Formula, Symmetry, Method, Remark, Magnetic moment [μB/atom], expt.
TcAlSi, I4mm, r2SCAN, -, 0.0, -
Ga3AlN4, Cm, r2SCAN, -, 0.0, -
CdRh₂O₄, Fd3̄m, r2SCAN+U, -, 0.0, -
hexagonal VSi₂, -, r2SCAN, the magnetic order is undecided, 0.1, -
RbLaS₄, P4/nbm, r2SCAN+rVV10, -, 0.0, -
full-Heusler Cu₂MnSn, -, r2SCAN, -, 1.0, saturation moment per atom = 1.02 μB (printed as average moment per Mn atom)
BaGe(AsO₄)₂, C2/m, HSE06, -, 0.0, -
Hf₃Pd₄P₃, Pnma, r2SCAN, -, 0.0, -
Nd₃Ni₂Ga₃, Cmcm, r2SCAN, 4f moments left out, 0.0, -
Ru3Al2Ge4, Cmcm, r2SCAN, -, 0.0, -
CaBe₂N₂, I4/mcm, r2SCAN, -, 0.0, -
TaPd, P4/nmm, r2SCAN, -, 0.0, -
Y₂GaTe, P6₃/mmc, r2SCAN+rVV10, -, 0.0, -
Hf₃C₂, Fddd, r2SCAN, -, 0.0, -
ThAu₂Al₂, P4/nmm, r2SCAN, -, 0.0, -
Zr₄BN, Imma, PBEsol, -, 0.0, -
Mg2Al7, C2/m, r2SCAN, -, 0.0, -
Y2Fe2B2C, C2/m, r2SCAN, -, 0.0, -
Hf₃FeGe₃, C2/m, r2SCAN, -, 0.0, -
Y₇Mn₈ScTe₈O₄₈, P1̄, r2SCAN+U, the magnetic order is undecided, 0.0, -
GdNiGa4, Cmcm, r2SCAN, -, 0.0, -
Ba₇SnW₁₆O₄₈, Cm, r2SCAN+U, the magnetic order is undecided, 0.2, -
Tl₂Zr₃Te₆, C2/m, r2SCAN, -, 0.0, -
MgSn₂O₅, Cmcm, HSE06, -, 0.0, -